{"formula": "TiSnPb2O6", "sg": "R3m", "case": "uniaxial strain ∥ [0001]: +1.6%", "xc": "DFT-PBE", "remark": "doubtful", "effective mass of electrons [m_0]": 1.08}
{"formula": "ScGe2TaO6", "sg": "Fm-3m", "case": "at 3 GPa", "xc": "DFT-r2SCAN", "effective mass of electrons [m_0]": 0.30}
{"formula": "MgAu2SiS4", "sg": "I-42m", "case": "P = 4 GPa", "xc": "DFT-r2SCAN", "effective mass of electrons [m_0]": 0.19}
{"formula": "AlLuLa2O6", "sg": "C2/m", "case": "uniaxially strained by -3.6% along [010], zero transverse strain", "xc": "DFT-PBEsol", "effective mass of electrons [m_0]": 1.12}
{"formula": "Zn2SSe", "sg": "P3m1", "xc": "vdW-DF-C09", "effective mass of electrons [m_0]": 0.13}
{"formula": "AlZn2CuS4", "sg": "I-42m", "xc": "DFT-PBEsol", "effective mass of electrons [m_0]": 0.18}
{"formula": "VInSr2O6", "sg": "Fm-3m", "case": "under +1.5% shear between [110] and [001]", "xc": "DFT-r2SCAN", "remark": "doubtful", "effective mass of electrons [m_0]": 2.30}
{"formula": "GeSi3O8", "sg": "P3", "case": "(0001) biaxial strain, ε = -0.5%", "xc": "DFT-PBE", "effective mass of electrons [m_0]": 0.63}
{"formula": "Zr2HfO6", "sg": "C2", "case": "uniaxial strain ∥ [100]: -1.2%", "xc": "r2SCAN+rVV10", "effective mass of electrons [m_0]": 0.62}
{"formula": "CdBaAsF", "sg": "P4/nmm", "case": "uniaxially strained by +3% along [001], zero transverse strain", "xc": "DFT-r2SCAN", "effective mass of electrons [m_0]": 0.26}
{"formula": "La2NBr3", "sg": "Ibam", "case": "P = 3 GPa", "xc": "DFT-PBEsol", "effective mass of electrons [m_0]": 0.83}
{"formula": "Mo2W2Te5SSe2", "sg": "Cm", "case": "(100) biaxial strain, ε = -1.2%", "xc": "r2SCAN+rVV10", "remark": "doubtful", "effective mass of electrons [m_0]": 0.50}
{"formula": "zinc blende InP", "observed": "electron mass = 0.077 m_e (conductivity)", "xc": "SCAN", "effective mass of electrons [m_0]": 0.06}
{"formula": "YZnNa3Se4", "sg": "P-43m", "xc": "DFT-PBE", "effective mass of electrons [m_0]": 0.57}
{"formula": "HfAl2SrO6", "sg": "I-42m", "case": "fixed BaAl2HfO6 cell", "xc": "DFT-PBEsol", "effective mass of electrons [m_0]": 1.27}
{"formula": "matlockite-type BaFCl", "case": "P = 3 GPa", "xc": "DFT-PBE", "effective mass of electrons [m_0]": 0.56}
{"formula": "AlNbO4", "sg": "P-4m2", "case": "at 5 GPa", "xc": "GLLB-SC", "remark": "doubtful", "effective mass of electrons [m_0]": 1.03}
{"formula": "ZrHfBa2O6", "sg": "Fm-3m", "case": "uniaxial strain ∥ [110]: +3%", "xc": "DFT-PBE", "effective mass of electrons [m_0]": 0.49}
{"formula": "Al2GaScO6", "sg": "P-3m1", "xc": "DFT-r2SCAN", "effective mass of electrons [m_0]": 0.46}
{"formula": "HfZrSeS3O2", "case": "sheet, +2% biaxial strain in its plane", "xc": "GLLB-SC", "effective mass of electrons [m_0]": 0.82}
{"formula": "Al3P2As", "sg": "Imm2", "xc": "r2SCAN+D3(BJ)", "remark": "doubtful", "effective mass of electrons [m_0]": 0.32}
{"formula": "Ta2Zn2O7", "sg": "C2/m", "xc": "vdW-DF2", "effective mass of electrons [m_0]": 1.24}
{"formula": "Al5GaIn2N8", "sg": "P3m1", "case": "(0001) biaxial strain, ε = -0.8%", "xc": "DFT-PBE", "effective mass of electrons [m_0]": 0.24}
{"formula": "AlIn3O6", "sg": "R3", "case": "(10-10) biaxial strain, ε = -2.4%", "xc": "DFT-PBE", "effective mass of electrons [m_0]": 0.20}